Simulation summary

gas-phase dissociative electron attachment e⁻ + TaF5(PMe3) → TaF4(PMe3)⁻ (as loosely held pieces) + F by B2GP-PLYP-D3(BJ)//ωB97X-D3(BJ) (remark: not checked against measurements) -> thermochemical threshold Eth(0 K) 5.20 eV
the gas-phase dissociative electron attachment e⁻ + AsH(SiH3) → As(SiH3) + H⁻ by ωB97M-V//ωB97X-D3(BJ) (remark: not checked against measurements) -> thermochemical threshold Eth(0 K) 2.15 eV
gas-phase ion-pair formation e⁻ + Al(iBu)3 → Al(iBu)2⁻ + iBu⁺ (rearranged) + e⁻ by PBE0-D3(BJ)//ωB97X-D3(BJ) (remark: not checked against measurements) -> thermochemical threshold Eth(0 K) 8.70 eV
the gas-phase ion-pair formation e⁻ + Ru(chd)(CO)3 → Ru(CO)3⁻ + chd⁺ + e⁻, chd: 1,3-cyclohexadiene by r2SCAN-D4//ωB97X-D3(BJ) (remark: not checked against measurements) -> thermochemical threshold Eth(0 K) 8.49 eV
gas-phase dissociative electron attachment e⁻ + HNsBu2 → CH3CH2CHNHCH(CH3)CH2CH3⁻ + CH3, parent molecule: di-sec-butylamine by B2GP-PLYP-D3(BJ)//ωB97X-D3(BJ) (remark: not checked against measurements) -> thermochemical threshold Eth(0 K) 3.63 eV
ion-pair production in the gas phase (e + Sn(NH2)2 → Sn(NH2)⁺ + NH2⁻ + e) by ωB97M-V//ωB97X-D3(BJ) (remark: not checked against measurements) -> thermochemical threshold Eth(0 K) 9.13 eV
gas-phase dissociative electron attachment e⁻ + Ru(EtCp)Me(CO)2 → Ru(EtCp)Me(CO)⁻ + CO by r2SCAN-D4//ωB97X-D3(BJ) (remark: not checked against measurements) -> thermochemical threshold Eth(0 K) 0.97 eV
gas-phase dissociative ionization e⁻ + Se(OH)(OEt) → Se(OH) + OEt⁺ (rearranged) + 2 e⁻ by B2GP-PLYP-D3(BJ)//ωB97X-D3(BJ) (remark: not checked against measurements) -> thermochemical threshold Eth(0 K) 8.71 eV
the gas-phase dissociative electron attachment e⁻ + TiF2(OH) → TiF(OH)⁻ + F by PBE0-D3(BJ)//ωB97X-D3(BJ) (remark: not checked against measurements) -> thermochemical threshold Eth(0 K) 5.67 eV
dissociative ionization of gaseous RuCl2(CO)3 by electron impact to give RuCl2(CO)2 + CO⁺ + 2 e⁻ by B2GP-PLYP-D3(BJ)//ωB97X-D3(BJ) (remark: not checked against measurements) -> thermochemical threshold Eth(0 K) 15.47 eV
ClF3⁺ formation from gas-phase ClF4 (e⁻ + ClF4 → ClF3⁺ + F + 2e⁻) by ωB97M-V//ωB97X-D3(BJ) (remark: not checked against measurements) -> thermochemical threshold Eth(0 K) 12.90 eV
the gas-phase dissociative ionization e⁻ + ZnMe(SiCl3) → Zn(SiCl3) + CH3⁺ + 2 e⁻ by r2SCAN-D4//ωB97X-D3(BJ) (remark: not checked against measurements) -> thermochemical threshold Eth(0 K) 12.97 eV